Simulation summary

formula; case; functional; remark; vertical charge transition level above the VBM of amorphous InGa3Zn2O8 (charge +1 → 0) [eV]; Franck-Condon shift in the final state of the +1 → 0 charge transition [eV]; vertical charge transition level above the VBM of amorphous InGa3Zn2O8 (charge 0 → +1) [eV]; Franck-Condon shift in the final state of the 0 → +1 charge transition [eV]; mass-weighted atomic displacement on charge capture or emission, ΔQ (+1/0) [amu^½ Å]
O vacancy near the amorphous Al2O3/amorphous InGa3Zn2O8 interface; distance to interface 1 = 2.6 Å, in a-InGa3Zn2O8, nearest neighbors 1 × Ga, 2 × Zn; HSE06; "one site in one model; a metastable level; the glass itself may hold the carrier; this method missed its lab check; includes rebonding"; 3.42; 1.35; 0.58; 1.48; 12.4